Computed values

With Tersoff (force field), we obtain for Ge5Si (P-3m1) (-2% biaxial strain in the (0001) plane) a lowest zone-centre optic mode frequency (negative when imaginary) of 55.68 cm-1.
With PET-OMAD-S (machine-learned potential), we obtain for TiW2HfO8 (Cmm2) a lowest zone-centre optic mode frequency (negative when imaginary) of 107.8 cm-1.
Calculations on PbGe7 (P3m1) with PET-OMat-S (machine-learned potential) yield a lowest zone-centre optic mode frequency (negative when imaginary) of 31.10 cm-1.
Calculations on Ru3NiSi8 (Pm-3m) with PET-OMat-S (machine-learned potential) yield a lowest zone-centre optic mode frequency (negative when imaginary) of 86.05 cm-1.
With GGA-PBEsol, we obtain for NbTiCN (P4/mmm) a lowest zone-centre optic mode frequency (negative when imaginary) of 236.4 cm-1.
With PET-OMat-S (machine-learned potential), we obtain for GeSn2N4 (Pm) a lowest zone-centre optic mode frequency (negative when imaginary) of -133.3 cm-1.
Calculations on As2FeAlO6 (R3m) with PET-OMat-S (machine-learned potential) yield a lowest zone-centre optic mode frequency (negative when imaginary) of 70.25 cm-1.
With GFN1-xTB (tight binding), we obtain for CSi3 (P-4m2) a lowest zone-centre optic mode frequency (negative when imaginary) of 181.0 cm-1.
Calculations on wurtzite CdTe (P63mc) with GGA-PBEsol yield a lowest zone-centre optic mode frequency (negative when imaginary) of 27.56 cm-1.
With SevenNet-0 (machine-learned potential), we obtain for Ge2ZrTiO6 (Pmm2) a lowest zone-centre optic mode frequency (negative when imaginary) of -188.9 cm-1.
With SevenNet-0 (machine-learned potential), we obtain for LuRbSe2 (R-3m) (sheared by +2.25% between the [11-20] and [1-100] axes) a lowest zone-centre optic mode frequency (negative when imaginary) of 57.43 cm-1.
With PBE+D3(BJ), we obtain for SnNbS4 (P-3m1) a lowest zone-centre optic mode frequency (negative when imaginary) of 35.01 cm-1.
Calculations on Li2TaNbO6 (C2) with MACE-MPA-0 (machine-learned potential) yield a lowest zone-centre optic mode frequency (negative when imaginary) of 41.04 cm-1.
With LDA, we obtain for trigonal Te (P3121) a lowest zone-centre optic mode frequency (negative when imaginary) of 79.66 cm-1.
With GGA-PBE, we obtain for MnFe2 (P-3m1) (-4.5% biaxial strain in the (0001) plane, other dimensions held) a lowest zone-centre optic mode frequency (negative when imaginary) of 173.3 cm-1.
Calculations on Y3GaAl4O12 (R3) with SevenNet-l3i5 (machine-learned potential) yield a lowest zone-centre optic mode frequency (negative when imaginary) of 100.4 cm-1.